First-principles data

Task: estimate the DFT (r2SCAN) result for barium palladium aluminum boride (Ba2Pd6AlB) (R-3m, #166).
Answer: unscreened Drude plasma frequency ħω_p 3.27 eV, lowest principal unscreened plasma frequency 2.62 eV, lowest plasmon frequency 11.06 eV, fraction of incident sunlight absorbed by an opaque specimen 48 %, visible light transmittance of a 10 nm film 29 % and width of the hyperbolic frequency range 0.00 eV

Q: What does DFT (r2SCAN) give for Ta2Fe3Rh (P63/mmc)?
A: The unscreened Drude plasma frequency ħω_p is 2.41 eV, the lowest principal unscreened plasma frequency is 1.95 eV, the lowest plasmon frequency is 9.42 eV, the −ε1/ε2 at 633 nm is 0.09, the fraction of incident sunlight absorbed by an opaque specimen is 36 % and the visible light transmittance of a 10 nm film is 16 %.

Task: estimate the DFT (r2SCAN) result for intermetallic Th2Al7 (Pbam, #55).
Answer: unscreened Drude plasma frequency ħω_p 3.64 eV, lowest principal unscreened plasma frequency 3.50 eV, lowest plasmon frequency 14.63 eV, −ε1/ε2 at 633 nm 0.41, fraction of incident sunlight absorbed by an opaque specimen 30 % and visible light transmittance of a 10 nm film 12 %

Task: estimate the DFT (r2SCAN) result for BaSrPd2P2 (P-3m1).
Answer: unscreened Drude plasma frequency ħω_p 4.58 eV, lowest principal unscreened plasma frequency 0.81 eV, lowest plasmon frequency 3.25 eV, energy width of the transparent range above the plasmon 0.00 eV, −ε1/ε2 at 633 nm 0.00 and fraction of incident sunlight absorbed by an opaque specimen 48 %

Task: estimate the DFT (r2SCAN) result for BaRh2B2N (I4/mmm).
Answer: unscreened Drude plasma frequency ħω_p 4.52 eV, lowest principal unscreened plasma frequency 1.74 eV, lowest plasmon frequency 13.41 eV, fraction of incident sunlight absorbed by an opaque specimen 49 %, visible light transmittance of a 10 nm film 31 % and width of the hyperbolic frequency range 0.78 eV

Task: estimate the DFT (r2SCAN) result for Zr4IrPd (Cmmm).
Answer: unscreened Drude plasma frequency ħω_p 4.01 eV, lowest principal unscreened plasma frequency 3.88 eV, lowest plasmon frequency 13.14 eV, −ε1/ε2 at 633 nm 0.15, fraction of incident sunlight absorbed by an opaque specimen 38 % and visible light transmittance of a 10 nm film 19 %

Task: estimate the DFT (r2SCAN) result for intermetallic Mg4Pd2Ga3 (C2/m, #12).
Answer: unscreened Drude plasma frequency ħω_p 5.25 eV, lowest principal unscreened plasma frequency 4.42 eV, lowest plasmon frequency 13.77 eV, −ε1/ε2 at 633 nm 0.71, fraction of incident sunlight absorbed by an opaque specimen 31 % and visible light transmittance of a 10 nm film 26 %

Task: estimate the DFT (r2SCAN) result for intermetallic MgPd3Pt2 (P21/m, #11).
Answer: unscreened Drude plasma frequency ħω_p 5.01 eV, lowest principal unscreened plasma frequency 3.71 eV, lowest plasmon frequency 21.86 eV, −ε1/ε2 at 633 nm 0.75, fraction of incident sunlight absorbed by an opaque specimen 28 % and visible light transmittance of a 10 nm film 25 %

Q: What does DFT (r2SCAN) give for intermetallic LaAuGa (Imm2, #44)?
A: The unscreened Drude plasma frequency ħω_p is 2.93 eV, the lowest principal unscreened plasma frequency is 2.82 eV, the lowest plasmon frequency is 12.50 eV, the fraction of incident sunlight absorbed by an opaque specimen is 45 %, the visible light transmittance of a 10 nm film is 24 % and the width of the hyperbolic frequency range is 0.00 eV.

Task: estimate the DFT (r2SCAN) result for Sr2YPt4Zn3 (P-4m2).
Answer: unscreened Drude plasma frequency ħω_p 3.74 eV, lowest principal unscreened plasma frequency 3.47 eV, lowest plasmon frequency 11.68 eV, −ε1/ε2 at 633 nm 0.31, fraction of incident sunlight absorbed by an opaque specimen 43 % and visible light transmittance of a 10 nm film 34 %

Task: estimate the DFT (r2SCAN) result for yttrium gold sulfide (Y4AuS2) (Cmcm, #63).
Answer: unscreened Drude plasma frequency ħω_p 2.35 eV, lowest principal unscreened plasma frequency 1.70 eV, lowest plasmon frequency 12.90 eV, −ε1/ε2 at 633 nm 0.15, fraction of incident sunlight absorbed by an opaque specimen 51 % and visible light transmittance of a 10 nm film 47 %

Task: estimate the DFT (r2SCAN) result for intermetallic CaLaAu2 (P21/m, #11).
Answer: unscreened Drude plasma frequency ħω_p 3.29 eV, lowest principal unscreened plasma frequency 2.97 eV, lowest plasmon frequency 11.16 eV, −ε1/ε2 at 633 nm 0.63, fraction of incident sunlight absorbed by an opaque specimen 41 % and visible light transmittance of a 10 nm film 47 %

Task: estimate the DFT (r2SCAN) result for intermetallic Sc5Pd3 (P63/mcm, #193).
Answer: unscreened Drude plasma frequency ħω_p 2.42 eV, lowest principal unscreened plasma frequency 2.18 eV, lowest plasmon frequency 10.34 eV, −ε1/ε2 at 633 nm 0.39, fraction of incident sunlight absorbed by an opaque specimen 42 % and visible light transmittance of a 10 nm film 33 %

Q: What does DFT (r2SCAN) give for Sc6P2O (P21/c)?
A: The unscreened Drude plasma frequency ħω_p is 1.47 eV, the lowest principal unscreened plasma frequency is 1.39 eV, the lowest plasmon frequency is 15.93 eV, the −ε1/ε2 at 633 nm is 0.00, the fraction of incident sunlight absorbed by an opaque specimen is 53 % and the visible light transmittance of a 10 nm film is 41 %.

Q: What does DFT (r2SCAN) give for intermetallic V3Cr2Rh (P4/mmm, #123)?
A: The unscreened Drude plasma frequency ħω_p is 3.63 eV, the lowest principal unscreened plasma frequency is 3.46 eV, the lowest plasmon frequency is 10.34 eV, the fraction of incident sunlight absorbed by an opaque specimen is 40 %, the visible light transmittance of a 10 nm film is 13 % and the width of the hyperbolic frequency range is 0.00 eV.

Task: estimate the r2SCAN+rVV10 result for Ca8As5S (I-4, #82).
Answer: unscreened Drude plasma frequency ħω_p 1.65 eV, lowest plasmon frequency 14.38 eV, fraction of incident sunlight absorbed by an opaque specimen 74 %, visible light transmittance of a 10 nm film 76 %, width of the hyperbolic frequency range 0.00 eV and mean interband ε″ (800–2500 nm) 4.4

Q: What does DFT (r2SCAN) give for intermetallic CaRh2Ga2 (I4/mmm, #139)?
A: The unscreened Drude plasma frequency ħω_p is 3.09 eV, the lowest principal unscreened plasma frequency is 2.61 eV, the lowest plasmon frequency is 13.58 eV, the −ε1/ε2 at 633 nm is 0.15, the fraction of incident sunlight absorbed by an opaque specimen is 40 % and the visible light transmittance of a 10 nm film is 27 %.

Q: What does DFT (r2SCAN) give for Hf2PtCu3 (P4mm)?
A: The unscreened Drude plasma frequency ħω_p is 3.50 eV, the lowest principal unscreened plasma frequency is 2.10 eV, the lowest plasmon frequency is 12.47 eV, the fraction of incident sunlight absorbed by an opaque specimen is 51 %, the visible light transmittance of a 10 nm film is 25 % and the width of the hyperbolic frequency range is 0.00 eV.

Task: estimate the DFT (r2SCAN) result for LaCo4 (I4/mmm).
Answer: unscreened Drude plasma frequency ħω_p 3.64 eV, lowest principal unscreened plasma frequency 2.72 eV, lowest plasmon frequency 12.31 eV, −ε1/ε2 at 633 nm 0.11, fraction of incident sunlight absorbed by an opaque specimen 38 % and visible light transmittance of a 10 nm film 24 %

Task: estimate the DFT (r2SCAN) result for La3Y2Ir2 (C2/m).
Answer: unscreened Drude plasma frequency ħω_p 2.85 eV, lowest principal unscreened plasma frequency 2.37 eV, lowest plasmon frequency 11.73 eV, −ε1/ε2 at 633 nm 0.24, fraction of incident sunlight absorbed by an opaque specimen 42 % and visible light transmittance of a 10 nm film 32 %

Task: estimate the DFT (r2SCAN) result for intermetallic HfMnCo4 (F-43m, #216).
Answer: unscreened Drude plasma frequency ħω_p 3.99 eV, lowest plasmon frequency 9.57 eV, −ε1/ε2 at 633 nm 0.21, fraction of incident sunlight absorbed by an opaque specimen 37 %, visible light transmittance of a 10 nm film 21 % and mean interband ε″ (800–2500 nm) 48

Task: estimate the DFT (r2SCAN) result for Rh5Mg2B2As (P4/mbm, #127).
Answer: unscreened Drude plasma frequency ħω_p 2.79 eV, lowest principal unscreened plasma frequency 2.51 eV, lowest plasmon frequency 21.13 eV, fraction of incident sunlight absorbed by an opaque specimen 46 %, visible light transmittance of a 10 nm film 24 % and width of the hyperbolic frequency range 0.00 eV

Q: What does DFT (r2SCAN) give for strontium platinum boride (Sr2Pt5B4) (C2/m, #12)?
A: The unscreened Drude plasma frequency ħω_p is 3.33 eV, the lowest principal unscreened plasma frequency is 2.09 eV, the lowest plasmon frequency is 14.18 eV, the fraction of incident sunlight absorbed by an opaque specimen is 47 %, the visible light transmittance of a 10 nm film is 29 % and the width of the hyperbolic frequency range is 0.17 eV.

Task: estimate the DFT (r2SCAN) result for intermetallic Sr3Ir2In3 (Cmcm, #63).
Answer: unscreened Drude plasma frequency ħω_p 2.78 eV, lowest principal unscreened plasma frequency 1.44 eV, lowest plasmon frequency 10.99 eV, −ε1/ε2 at 633 nm 0.06, fraction of incident sunlight absorbed by an opaque specimen 44 % and visible light transmittance of a 10 nm film 31 %

Task: estimate the DFT (r2SCAN) result for intermetallic LaRuZn2 (P21/m, #11).
Answer: unscreened Drude plasma frequency ħω_p 3.26 eV, lowest principal unscreened plasma frequency 2.91 eV, lowest plasmon frequency 12.46 eV, fraction of incident sunlight absorbed by an opaque specimen 42 %, visible light transmittance of a 10 nm film 23 % and width of the hyperbolic frequency range 0.00 eV

Q: What does DFT (r2SCAN) give for intermetallic Am2Pd2Zn (Immm, #71)?
A: The unscreened Drude plasma frequency ħω_p is 3.98 eV, the lowest principal unscreened plasma frequency is 3.22 eV, the lowest plasmon frequency is 9.88 eV, the −ε1/ε2 at 633 nm is 0.21, the fraction of incident sunlight absorbed by an opaque specimen is 42 % and the visible light transmittance of a 10 nm film is 31 %.

Q: What does DFT (r2SCAN) give for MgAg4Al2 (I4/mmm)?
A: The unscreened Drude plasma frequency ħω_p is 6.71 eV, the lowest principal unscreened plasma frequency is 6.38 eV, the lowest plasmon frequency is 8.73 eV, the −ε1/ε2 at 633 nm is 0.44, the fraction of incident sunlight absorbed by an opaque specimen is 28 % and the visible light transmittance of a 10 nm film is 20 %.

Task: estimate the DFT (r2SCAN) result for cadmium rhenium oxide (Cd2Re2O7) (Fd-3m, #227).
Answer: unscreened Drude plasma frequency ħω_p 0.91 eV, fraction of incident sunlight absorbed by an opaque specimen 67 %, visible light transmittance of a 10 nm film 84 % and mean interband ε″ (800–2500 nm) 18

Q: What does DFT (r2SCAN) give for intermetallic Hf2Ni2Ir (P4/mbm, #127)?
A: The unscreened Drude plasma frequency ħω_p is 3.88 eV, the lowest principal unscreened plasma frequency is 3.56 eV, the lowest plasmon frequency is 14.39 eV, the −ε1/ε2 at 633 nm is 0.22, the fraction of incident sunlight absorbed by an opaque specimen is 41 % and the visible light transmittance of a 10 nm film is 29 %.

Task: estimate the DFT (r2SCAN) result for Sr2Cu2Ag (Immm).
Answer: unscreened Drude plasma frequency ħω_p 3.95 eV, lowest principal unscreened plasma frequency 3.14 eV, lowest plasmon frequency 7.20 eV, −ε1/ε2 at 633 nm 0.95, fraction of incident sunlight absorbed by an opaque specimen 34 % and visible light transmittance of a 10 nm film 45 %

Task: estimate the DFT (r2SCAN) result for HfRhIrSn (F-43m).
Answer: unscreened Drude plasma frequency ħω_p 2.23 eV, lowest principal unscreened plasma frequency 2.02 eV, lowest plasmon frequency 14.35 eV, fraction of incident sunlight absorbed by an opaque specimen 52 %, visible light transmittance of a 10 nm film 32 % and mean interband ε″ (800–2500 nm) 33

Task: estimate the DFT (r2SCAN) result for Mg4ZnGa2 (Cmcm).
Answer: unscreened Drude plasma frequency ħω_p 5.50 eV, lowest principal unscreened plasma frequency 5.10 eV, lowest plasmon frequency 12.57 eV, −ε1/ε2 at 633 nm 0.88, fraction of incident sunlight absorbed by an opaque specimen 21 % and visible light transmittance of a 10 nm film 13 %